Compound  Method  Remark  Dissociation energy at 0 K [eV]
the gas-phase dissociation WBr6 → WBr5 + Br  r2SCAN-D4//ωB97X-D3(BJ)  not checked against measurements  1.71
the gas-phase dissociation Mg(O2CH) → Mg + O2CH  r2SCAN-D4//ωB97X-D3(BJ)  not checked against measurements  3.70